Simulation summary

According to HSE, substitutional B at a Si dangling-bond site back-bonded to three N atoms near the SiO2/Si3N4 interface (6.8 Å into the amorphous Si3N4 from interface 1) (remark: one site in one model; this method missed its lab check) has a (0/-2) charge transition level above the VBM of amorphous Si3N4 of 3.03 eV.